First-principles data

Ba3SrS4 (space group P4/mmm) by r2SCAN+rVV10 -> bulk-to-shear modulus ratio 1.71, longitudinal wave velocity 4.54 km/s, shear wave velocity 2.60 km/s, Debye sound velocity vD 2.89 km/s, Debye temperature TD 273 K, κ_min 0.54 W/m·K
CH6MnN10 (space group #14) by r2SCAN+rVV10 -> bulk-to-shear modulus ratio 2.72, longitudinal wave velocity 3.99 km/s, shear wave velocity 1.98 km/s, Debye sound velocity vD 2.22 km/s, Debye temperature TD 301 K, κ_min 0.92 W/m·K
Sr2AlSi2 (space group #12) by r2SCAN meta-GGA (remark: metallic, and in good metals electrons carry most of the heat) -> bulk-to-shear modulus ratio 1.39, longitudinal wave velocity 5.23 km/s, shear wave velocity 3.17 km/s, Debye sound velocity vD 3.51 km/s, Debye temperature TD 351 K, κ_min 0.73 W/m·K
KDy(C2O4)(SO4)·H2O (space group #14) by r2SCAN+rVV10 -> bulk-to-shear modulus ratio 2.12, longitudinal wave velocity 5.02 km/s, shear wave velocity 2.70 km/s, Debye sound velocity vD 3.02 km/s, Debye temperature TD 399 K, κ_min 1.1 W/m·K
Hf4Ru5Al (space group P4/mmm) by r2SCAN meta-GGA (remark: metallic, and in good metals electrons carry most of the heat) -> bulk-to-shear modulus ratio 1.96, longitudinal wave velocity 5.27 km/s, shear wave velocity 2.91 km/s, Debye sound velocity vD 3.24 km/s, Debye temperature TD 381 K, κ_min 0.96 W/m·K
Nb2Ge (space group #139) by r2SCAN meta-GGA (remark: metallic, and in good metals electrons carry most of the heat) -> bulk-to-shear modulus ratio 3.33, longitudinal wave velocity 5.51 km/s, shear wave velocity 2.55 km/s, Debye sound velocity vD 2.87 km/s, Debye temperature TD 331 K, κ_min 0.88 W/m·K
Sc4NS2 (space group #65) by r2SCAN meta-GGA (remark: metallic, and in good metals electrons carry most of the heat) -> bulk-to-shear modulus ratio 1.42, longitudinal wave velocity 7.41 km/s, shear wave velocity 4.47 km/s, Debye sound velocity vD 4.94 km/s, Debye temperature TD 564 K, κ_min 1.3 W/m·K
BaSrBi2O6 (space group #4) by r2SCAN meta-GGA -> bulk-to-shear modulus ratio 2.24, longitudinal wave velocity 4.86 km/s, shear wave velocity 2.57 km/s, Debye sound velocity vD 2.88 km/s, Debye temperature TD 339 K, κ_min 0.87 W/m·K
Cu3ScTe3 (space group R-3) by r2SCAN meta-GGA -> bulk-to-shear modulus ratio 2.21, longitudinal wave velocity 3.56 km/s, shear wave velocity 1.89 km/s, Debye sound velocity vD 2.12 km/s, Debye temperature TD 223 K, κ_min 0.51 W/m·K
Sr2Ir3PtGe4 (space group P-4m2) by r2SCAN meta-GGA (remark: metallic, and in good metals electrons carry most of the heat) -> bulk-to-shear modulus ratio 3.76, longitudinal wave velocity 4.06 km/s, shear wave velocity 1.80 km/s, Debye sound velocity vD 2.03 km/s, Debye temperature TD 227 K, κ_min 0.60 W/m·K
Ba4RhSbO8 (space group #65) by r2SCAN meta-GGA -> bulk-to-shear modulus ratio 1.95, longitudinal wave velocity 5.29 km/s, shear wave velocity 2.92 km/s, Debye sound velocity vD 3.25 km/s, Debye temperature TD 386 K, κ_min 0.98 W/m·K
Ba2Ag3Zn4Ga (space group #115) by r2SCAN meta-GGA (remark: metallic, and in good metals electrons carry most of the heat) -> bulk-to-shear modulus ratio 4.87, longitudinal wave velocity 3.10 km/s, shear wave velocity 1.25 km/s, Debye sound velocity vD 1.41 km/s, Debye temperature TD 148 K, κ_min 0.38 W/m·K